First-principles data

Task: estimate the r2SCAN+rVV10 result for a single Ti atom adsorbed on monolayer MoSe2 (remark: the program warned about an electronic state).
Answer: shortest distance to an Se atom at the most stable adsorption site 2.49 Å, height h at the preferred adsorption site, above the top atom of the clean surface 1.58 Å, Bader charge in the most favourable adsorption site 1.00 e and Hirshfeld spin moment (absolute value) of the adsorbed atom at its global-minimum adsorption site 2.30 Bohr magnetons